SrCa2WN4 (Pmn21), Ba substituting for Sr, 1 in 4 | MACE-MPA-0 (machine-learned potential) | energy of substitution: 0.3 eV